1. Co10WCr [Cm, #8]: r2SCAN (remark: doubtful) atomic volume 11.2 Å^3/atom
2. AlMo2W [P42/mmc, #131]: LAK (remark: doubtful: it includes the strain energy of another functional's geometry) formation energy per atom -0.19 eV per atom
3. GaIn2Sc5N8 [Cm, #8], neutral In_Sc defect (site 3 of 5), 32-atom cell, from the pure elements: PBEsol formation energy 4.64 eV
4. Ag4ZnMgSi2S8 [Amm2, #38]: LDA CBM effective mass 0.20 m_0
5. SrO4Cl2 [Ccce], sheet, 1 layer: vdW-DF3-opt2 CBM effective mass 0.86 m_0
6. (10-10)-oriented Tl3OAt surface [P63/mmc, #194], 12.4 Å film: HSE06 computed electronic band gap 2.24 eV
7. (10-11)-oriented SnTi2O6 surface [P-31m, #162], 12.4 Å film: PBEsol E_vac − E_CBM 5.07 eV
8. (10-10)-oriented AuPd2Ba surface [R-3m, #166], 5.3 Å film: PBEsol surface energy 1.06 J/m^2
9. Nb10SeO3 [Amm2]: HSE06+D3(BJ) (remark: doubtful) electronic DOS in a window of about ±0.4 eV centered on the Fermi energy 0.495 states/eV per atom
10. CaGaAlS4 [Cmcm], neutral S interstitial, 56-atom cell, from the pure elements: rev-vdW-DF2 (remark: doubtful: it includes the strain energy of another functional's geometry) formation energy 0.88 eV
11. Bi2SnGa2 [I4/mmm, #139], Ge_Sn defect, 1 in 5: MACE-MPA-0 (machine-learned potential) substitution energy E_sub 0.26 eV
12. (110)-oriented In2PBi surface [I-42d, #122], 4.5 Å film: r2SCAN ionization potential (IP) 5.01 eV